First-principles data

| Crystal | Symmetry | Method | Electrons per atom (filled shells, F 2p) | Band centre from the valence band top (filled shells, F 2p) [eV] |
|---|---|---|---|---|
| Ac2BrF5 | Immm | DFT-r2SCAN | 5.4 | -2.77 |